Computed values

Q: What does r2SCAN-D4//PBE0-D3(BJ) give for the gas-phase reaction Lu(OiPr)3 → LuH(OiPr)2 + Me2CO (remark: not checked against measurements)?
A: The reaction enthalpy change, ΔH_rxn (298 K) is 217.3 kJ mol⁻¹.

Q: What does ωB97M-V//PBE0-D3(BJ) give for the gas-phase reaction AsH2(tBu) + HF → AsH(tBu)F + H2?
A: The reaction enthalpy change, ΔH_rxn (298 K) is -2.9 kJ mol⁻¹, the Gibbs free energy of reaction at 298 K and 1 bar is 2 kJ mol⁻¹, the Gibbs free energy of reaction at 500 K and 1 bar is 6 kJ mol⁻¹ and the Gibbs free energy of reaction at 700 K and 1 bar is 10 kJ mol⁻¹.

Q: What does r2SCAN-D4//PBE0-D3(BJ) give for the gas-phase reaction Pt(MeCp)Me3 + H2O → PtMe3(OH) + MeCpH (remark: not checked against measurements; a structure keeps a stray imaginary mode)?
A: The reaction enthalpy change, ΔH_rxn (298 K) is 142.0 kJ mol⁻¹.

Q: What does ωB97M-V//PBE0-D3(BJ) give for the gas-phase reaction S(OiPr)2 → S(OH)(OiPr) + propene (remark: not checked against measurements)?
A: The reaction enthalpy change, ΔH_rxn (298 K) is 76.6 kJ mol⁻¹, the Gibbs free energy of reaction at 298 K and 1 bar is 20 kJ mol⁻¹, the Gibbs free energy of reaction at 500 K and 1 bar is -20 kJ mol⁻¹ and the Gibbs free energy of reaction at 700 K and 1 bar is -59 kJ mol⁻¹.

Q: What does PBE0-D3(BJ) give for the gas-phase reaction Ir(Me-amd)(C2H4)2 + H2 → IrH(C2H4)2 + HMe-amd (Me-amd: N,N'-dimethylacetamidinato) (remark: not checked against measurements)?
A: The reaction enthalpy change, ΔH_rxn (298 K) is 103.6 kJ mol⁻¹ and the ΔS(298 K, 1 bar) for the reaction is 74 J/(mol K).

Q: What does ωB97M(2)//PBE0-D3(BJ) give for the gas-phase reaction CH3F → CHF + H2 (remark: not checked against measurements)?
A: The molar enthalpy of reaction at 298 K is 388.0 kJ mol⁻¹.

Task: estimate the ωB97M-V//PBE0-D3(BJ) result for the gas-phase reaction CHCCHCHCCH → CHCCHCHCC + H (remark: not checked against measurements).
Answer: molar enthalpy of reaction at 298 K 525.7 kJ mol⁻¹

Task: estimate the ωB97M(2)//PBE0-D3(BJ) result for the gas-phase reaction La(NMe2)3 + H2O → La(NMe2)2(OH) + HNMe2 (remark: not checked against measurements).
Answer: reaction enthalpy change, ΔH_rxn (298 K) -72.5 kJ mol⁻¹

Task: estimate the r2SCAN-D4//ωB97X-D3(BJ) result for the gas-phase reaction Hf(CH3O)3Cp + Si(OH)(CH3)(OSiH3)2 → Hf(OSi(CH3)(OSiH3)2)(CH3O)3 + CpH (second reactant: a molecular model of a silanol beside a methyl; surface modeled: a low-k organosilicate) (remark: not checked against measurements).
Answer: enthalpy change from reactants to products at 298 K -22.2 kJ mol⁻¹

Q: What does PBE0-D3(BJ) give for the gas-phase reaction P(OEt)3 → P(OH)(OEt)2 + C2H4 (remark: not checked against measurements)?
A: The reaction enthalpy change, ΔH_rxn (298 K) is 73.7 kJ mol⁻¹ and the ΔS(298 K, 1 bar) for the reaction is 165 J/(mol K).

Task: estimate the rev-vdW-DF2//PBE0-D3(BJ) result for the gas-phase reaction Al(acac)(CH3)2 → Al(acac)(CH3) + CH3 (acac: acetylacetonate) (remark: not checked against measurements).
Answer: molar enthalpy of reaction at 298 K 320.6 kJ mol⁻¹

Task: estimate the CCSD(T)//PBE0-D3(BJ) result for the gas-phase reaction HfCl3(StBu) → HfCl3(SH) + Me2C=CH2 (remark: not checked against measurements).
Answer: reaction enthalpy change, ΔH_rxn (298 K) 78.6 kJ mol⁻¹

Task: estimate the r2SCAN+rVV10//PBE0-D3(BJ) result for the gas-phase reaction TaI5 → TaI4 + I (remark: not checked against measurements).
Answer: molar enthalpy of reaction at 298 K 190.1 kJ mol⁻¹

Task: estimate the r2SCAN-D4//ωB97X-D3(BJ) result for the gas-phase reaction Hf(CH3O)3Cp + SiF(OH)(OSiH3)2 → Hf(OSiF(OSiH3)2)(CH3O)3 + CpH (second reactant: a molecular model of a silanol beside a fluoride; surface modeled: silica) (remark: not checked against measurements).
Answer: enthalpy change from reactants to products at 298 K -21.8 kJ mol⁻¹

Q: What does CCSD(T)//PBE0-D3(BJ) give for the gas-phase reaction GaMe2(NEt2) → GaHMe2 + EtN=CHMe (remark: not checked against measurements)?
A: The reaction enthalpy change, ΔH_rxn (298 K) is 127.2 kJ mol⁻¹.

Q: What does r2SCAN-D4//PBE0-D3(BJ) give for the gas-phase reaction Ir(Me-amd)(cod) + H2 → IrH(cod) + HMe-amd (Me-amd: N,N'-dimethylacetamidinato, cod: 1,5-cyclooctadiene) (remark: not checked against measurements)?
A: The reaction enthalpy change, ΔH_rxn (298 K) is 165.6 kJ mol⁻¹.